DFT results

tetragonal Al4SnTe4 (I-4) by r²SCAN+rVV10 -> rigidity modulus 22 GPa, elastic modulus 55 GPa
BeSiN2 (P-4m2) by RPA on RPBE's orbitals, for r²SCAN's lowest face -> surface energy γ (RPA) 2.80 J/m^2
RbGaSe3 (Cc) by r²SCAN+rVV10 -> average volume per atom 30.2 Å³ per atom
trigonal Ta2CSeS (P3m1) by HSE06 -> computed VBM–CBM gap 0.00 eV
tetragonal Al3SbP2 (P-4m2), (1 0 0) face by r²SCAN+rVV10 -> surface energy γ 0.93 J/m^2
cubic KNa2SbSe3 (P213), (1 0 0) face by r²SCAN+rVV10 -> surface energy γ 0.33 J/m^2
hexagonal ScAl3C3 (P63/mmc) by the study of doping limits (r²SCAN, against HSE06's band edges) -> upper limit of the Fermi level under n-type doping, measured down from the CBM -0.94 eV, p-type doping limit above the VBM -0.24 eV
monoclinic GdYSiO5 (P21/c) by r²SCAN+U ΔSCF -> ΔE_Stokes(Ce³⁺) 0.71 eV
Fe3(BO3)2 (Pnnm) by HSE06 -> maximum local magnetic moment 3.49 μB, saturation magnetic polarisation J_s 0.00 T, energy of the lowest non-ferromagnetic order relative to the ferromagnetic state -13 meV per magnetic atom
monoclinic Cs11La13N2Se6S17 (Pm) by r2SCAN -> average volume per atom 32.3 Å³ per atom
Nb5Ge3 (P63/mcm) by r2SCAN -> magnetization M 0.00 μB/atom
monoclinic CuSc5Hf2Ta8O32 (P2) by HSE06 -> computed SOC-corrected band gap 2.76 eV, theoretical density 7.68 g cm⁻³, E_hull (compound itself excluded from the hull) 19 meV per atom